DFT-PBEsol predicts that Pd5SnGa (space group P4/mmm, no. 123) has a ΔH_f of -0.5 eV atom⁻¹. DFT-PBEsol gives AgAuSiSSe2 (space group P21) (remark: doubtful: it relaxed to a cell whose proportions differ from the given one's by over 8%) a ΔH_f of -0.2 eV atom⁻¹. DFT (LDA) gives Y2RuNiGe4 (space group Amm2, no. 38) (remark: doubtful: it includes the strain energy of another functional's geometry) a ΔH_f of -0.7 eV atom⁻¹. DFT (LDA) gives SrCaCu2As2 (space group P-3m1, no. 164) (remark: doubtful: it includes the strain energy of another functional's geometry) a ΔH_f of -0.8 eV atom⁻¹.